First-principles data

Task: estimate the DFT-PBEsol result for Tl2Y6SiC (Fm-3m) (remark: doubtful: the cell and its end members may not have kept one structure).
Answer: formation energy referenced to the Pm-3m phases of Y3TlC and Y3TlSi 2.699 meV atom⁻¹